1. Sr2PtH4 (I4/mmm): r²SCAN+rVV10 calculated largest energy gap near the Fermi level 1.275 eV, calculated highest occupied to lowest unoccupied eigenvalue gap 1.275 eV
2. AgRbO₂ (100) (No. 15), slab thickness = 16.3 Å: DFT-HSE06 E_surf 0.45 J m⁻²
3. SnPb₂S₃ (010) (No. 44), slab thickness = 8.8 Å: SCAN calculated smallest valence-to-conduction band gap at the same k-point 0.553 eV
4. orthorhombic vanadium pentoxide (No. 59): PBEsol+DMFT highest long-lived on-site d-electron moment in the paramagnetic (PM) phase 0.036 Bohr magnetons, instantaneous d-shell moment (maximum over sites) 1.462 Bohr magnetons